Computed values

With PET-OMAD-S (machine-learned potential), we obtain for VRhZn intermetallic [P4/nmm, No. 129] ((001) plane strained biaxially by -3%) a lowest zone-centre optic mode frequency (negative when imaginary) of 96.51 cm^-1.
Calculations on Au2BaSiTe3Se [Cm, No. 8] with DFT-HSE06 yield a me* of 0.12 m₀.
Calculations on chromium nitride (Cr4N) [Cmmm, No. 65] with DFT-PBEsol yield a cell volume per atom of 10 A^3/atom.
Calculations on GeSi7C2 [R3m] (-3% biaxial strain in the (0001) plane, other dimensions held) with DFT-HSE06 yield an electronic DOS in a window of about ±0.2 eV centered on the Fermi energy of 0.080 states/eV per atom, a strain energy Es of 24.85 meV per atom and an average in-plane stress (tensile positive) of -8.354 GPa.
Calculations on Y2AuGe [Amm2] with r²SCAN-L yield a cell volume per atom of 24 A^3/atom.
Calculations on WTiGe2Si2 [F222, No. 22] with PET-MAD-S 1.6 (machine-learned potential) yield a cell volume per atom of 14 A^3/atom.
With DFT-PBEsol, we obtain for GaAlBAs3 [Imm2] a calculated minimum direct energy gap of 0.640 eV.
With DFT-PBEsol, we obtain for rubidium calcium chloride (Rb2CaCl4) [I4/mmm, No. 139] a me* of 0.44 m₀.
With rigid-ion Morse (force field), we obtain for magnesium zinc oxide (Mg5ZnO6) [R32, No. 155] ((0001) plane strained biaxially by +1%) a strain energy Es of 1.759 meV per atom and an average in-plane stress (tensile positive) of 2.451 GPa.
With r²SCAN+D3(BJ)-ATM, we obtain for HfSi2C3 [P3m1, No. 156] a cell volume per atom of 12 A^3/atom.
With SCAN, we obtain for Hf2PtPd intermetallic [Cmmm, No. 65] an electronic DOS in a window of about ±0.2 eV centered on the Fermi energy of 0.781 states/eV per atom and a Fermi-surface average of vF of 5.461 10⁵ m/s.
Calculations on Sn3Ge8C [P3m1, No. 156] with MACE-MPA-0 (machine-learned potential) yield a K0 of 57 GPa.
With PET-OMat-S (machine-learned potential), we obtain for yttrium vanadium copper telluride (YVCu2Te4) [P2/m, No. 10] a K0 of 44 GPa.
Calculations on Lu2SrS2H4 [I4/mmm, No. 139] with SevenNet-0 (machine-learned potential) yield an E_f of -1.2 eV atom⁻¹.
With DFT-HSE06, we obtain for TiCuZnIn intermetallic [F-43m, No. 216] a calculated E_gap of 0.0 eV.
Calculations on YHfNi4Ga2 [P-6m2] with SevenNet-l3i5 (machine-learned potential) (remark: without LO-TO splitting) yield a highest optical phonon frequency at Γ of 235 cm^-1.
With DFT-HSE06, we obtain for platinum zinc boride (Pt2ZnB) [Imma, No. 74] a cell volume per atom of 14 A^3/atom.
Calculations on zinc scandium oxide (ZnSc2O) [R3m, No. 160] with MACE-MPA-0 (machine-learned potential) yield a cell volume per atom of 16 A^3/atom.
With PBEsol on HSE06 bands + spin-orbit coupling, we obtain for AlBN2 [R3m] (at 6 GPa) an electron mobility averaged over all directions at room temperature of 286.2 cm²/(V s), a μn (⊥ c, T = 300 K) of 249.9 cm²/(V s) and a c-axis electron mobility at room temperature of 358.6 cm²/(V s).
With PET-OMAD-S (machine-learned potential), we obtain for barium calcium zinc germanide (BaCa3Zn4Ge4) [C2/m, No. 12] (under uniaxial strain of -2.4% in the [001] direction) (remark: without LO-TO splitting) a highest optical phonon frequency at Γ of 248 cm^-1.
With DD-r²SCANH+SOC, we obtain for Sn6SiO8 [F-43m, No. 216] (shear strain of +2.25% between the [110] and [001] directions) a calculated minimum direct energy gap of 3.344 eV.
Calculations on Ca2AgAu intermetallic [Amm2, No. 38] with DFT-r2SCAN yield a ρ of 6.176 g/cc, an avg. NN distance rNN of 3.002 Å, a cell parameter a of 4.603 Å, a lattice parameter b of 4.035 Å, a lattice parameter c of 11.15 Å and a mean distance d_avg of the 9 nearest atoms from the Ag site of 3.085 Å.
Calculations on TiZrCl4F2 [I4/mmm, No. 139] with DFT (LDA) (remark: doubtful: it includes the strain energy of another functional's geometry) yield a ΔE_mix vs. Fm-3m ZrTiF6 and Fm-3m ZrTiCl6 of -9.829 meV per atom.
With DFT-r2SCAN, we obtain for Ge2SSe [R-3m] a cell volume per atom of 21 A^3/atom.
Calculations on Li4Hf2ZnIn5 intermetallic [I4/mmm, No. 139] with PET-OMAD-S (machine-learned potential) yield an E_f of -0.3 eV atom⁻¹.
Calculations on SnTa4C2P [P-6m2, No. 187] with DFT-HSE06 yield a K0 of 218 GPa.
With DFT-r2SCAN, we obtain for Ba4MgZn intermetallic [P4/mmm, No. 123] a lowest zone-centre optic mode frequency (negative when imaginary) of 23.59 cm^-1.
With DFT-HSE06, we obtain for La2SbO2 [I4/mmm] a cell volume per atom of 23 A^3/atom.
With DFT-PBEsol, we obtain for PtIr2CuAl4 intermetallic [P4mm, No. 99] an electronic DOS in a window of about ±0.2 eV centered on the Fermi energy of 0.295 states/eV per atom, a modulus of rigidity (Hill average) of 65.96 GPa, an E_VRH of 178.3 GPa, a C11 of 236.0 GPa, a C12 of 188.0 GPa and a C13 of 177.5 GPa.
Calculations on PtSn2S3Se3 [Cm, No. 8] (at 1 gigapascals) with DD-RSH-CAM yield a calculated E_gap of 1.5 eV.
Calculations on AgAl5 [C2/m] with DFT-r2SCAN yield a cell volume per atom of 16 A^3/atom.
Calculations on Cs2K2BeBi2 intermetallic [R-3m, No. 166] with DFT-PBEsol yield a cell volume per atom of 46 A^3/atom.